Computed values

With SevenNet-0 (machine-learned potential), we obtain for rhombohedral ordered Al0.5In1.5O3 in R3 (remark: without LO-TO splitting) a highest optical phonon frequency at Γ of 597 cm-1. Calculations on hexagonal Al6Ga2Ni in P-62m with DFT-r2SCAN (remark: without LO-TO splitting) yield a highest optical phonon frequency at Γ of 330 cm-1. With SevenNet-0 (machine-learned potential), we obtain for trigonal BrH2K3 in P-3m1 (remark: without LO-TO splitting) a highest optical phonon frequency at Γ of 604 cm-1. Calculations on trigonal AlGaN3Sc in P3m1 (+0.5% [1-100] uniaxial strain) with DFT-PBEsol (remark: without LO-TO splitting) yield a highest optical phonon frequency at Γ of 699 cm-1. Calculations on orthorhombic BTa in Cmcm (+1.6% (001) biaxial strain, out-of-plane dimension fixed) with DFT-r2SCAN (remark: without LO-TO splitting) yield a highest optical phonon frequency at Γ of 606 cm-1. Calculations on trigonal Cl6PbRbSb in P312 (pressurized to 1.5 GPa) with DFT-r2SCAN (remark: without LO-TO splitting) yield a highest optical phonon frequency at Γ of 254 cm-1. Calculations on SnGe5P6 in Cm with r2SCAN+D3(BJ) (remark: without LO-TO splitting) yield a highest optical phonon frequency at Γ of 380 cm-1. Calculations on trigonal AlC2N2Nb3 in P3m1 with DFT-PBEsol (remark: without LO-TO splitting) yield a highest optical phonon frequency at Γ of 687 cm-1.